Simulation summary

| Compound | Symmetry | Case | Functional | Computed energy gap [eV] | experimental value |
|---|---|---|---|---|---|
| Ruddlesden–Popper Sr2FeO3F | - | no spin | PBEsol | 0.00 | - |
| orthorhombic GaNbO4 | Cmmm, no. 65 | at 15 GPa | PBEsol | 1.62 | - |
| cubic PbTiO3 | - | at 10 GPa | rev-vdW-DF2 | 1.56 | - |
| tetragonal In2GaAlP4 | P-4m2, no. 115 | - | HSE06@PBE | 2.05 | Al0.25Ga0.25In0.5P (alloy, F-43m): band gap 2.25 eV (disordered alloy, at direct-indirect crossover composition) |